First-principles data

compound & system & theory & remark & electric quadrupole coupling constant C_Q of the O-17 nucleus [MHz] \\
\hline
amorphous InGaZnO$_{4}$ with a low mass density of 5.24 g cm⁻³ & O atom (bonded to 1 In and 2 Ga; 2.97 Å from the defect) at an O vacancy holding two H (charge +2; as one H on metal and a hydroxyl; the missing O was bonded to 2 Ga and 1 Zn; nearest metals Ga at 1.7 Å, Ga at 1.9 Å, In at 4.0 Å, Ga at 4.0 Å and Zn at 4.2 Å) & LAK on r²SCAN geometries & such values missed their lab check; a learned potential made the glass & 4.39 \\